Within hybrid DFT (HSE06), a Be atom occupying an In lattice site (Be_{In}) in bixbyite indium sesquioxide (Ia-3) (substitutional on Wyckoff letter d (multiplicity 24), surrounded by 6 oxygen atoms averaging 2.19 Å away) (remark: not checked against measurements) is found to have a highest stable charge state of 3 e and a lowest stable net charge of -1 e.